According to GGA-PBEsol, HfMoSi2C4 [P3m1] (-2% biaxial strain in the (0001) plane) (remark: without LO-TO splitting) has a highest-frequency Γ mode without LO–TO splitting of 888 cm⁻¹. According to SevenNet-l3i5 (machine-learned potential), monoclinic gallium vanadate [P2/c, #13] (remark: without LO-TO splitting) has a highest-frequency Γ mode without LO–TO splitting of 755 cm⁻¹. According to GGA-PBEsol, tetragonal AlB2N2P [I-4m2, #119] (+1.5% uniaxial strain along [110]) (remark: without LO-TO splitting) has a highest-frequency Γ mode without LO–TO splitting of 929 cm⁻¹. According to PET-OMat-S (machine-learned potential), Ga4NP2As [Pmm2] (on the lattice of Ga4NP2Sb) (remark: without LO-TO splitting) has a highest-frequency Γ mode without LO–TO splitting of 421 cm⁻¹. At the MACE-MPA-0 (machine-learned potential) level, cubic NbIrSn intermetallic [F-43m, #216] (remark: without LO-TO splitting) shows a highest-frequency Γ mode without LO–TO splitting of 156 cm⁻¹. At the SevenNet-0 (machine-learned potential) level, orthorhombic beryllium silicon nitride [Pna21, #33] (remark: without LO-TO splitting) shows a highest-frequency Γ mode without LO–TO splitting of 885 cm⁻¹. At the r²SCAN level, Fe5Li [P4/mmm] (remark: without LO-TO splitting) shows a highest-frequency Γ mode without LO–TO splitting of 377 cm⁻¹. At the GGA-PBEsol level, tetragonal Ti4TaRu3Al2 intermetallic [P4mm, #99] (remark: without LO-TO splitting) shows a highest-frequency Γ mode without LO–TO splitting of 340 cm⁻¹.